Simulation summary

Zr3V (#225) / DFT (PBEsol) (remark: doubtful: the cell and its end members may not have kept one structure) / energy of mixing from V and Zr in the Im-3m structure: 136.4 meV/atom